Simulation summary

Am1 Ba2 O6 Pb1 (P-1, no. 2) | DFT-r2SCAN | hole mass 3° off the ab-plane normal: 0.46 m_0 | hole effective mass mh* at 4° from [100]: 4.8 m_0 | effective mass of holes at 5° to the b-axis: 4.8 m_0
K3 Pa1 S6 Sn2 (C2/m, no. 12) | r2SCAN+rVV10 | hole eff. mass (a direction): 0.59 m_0 | hole mass along the b-axis: 0.62 m_0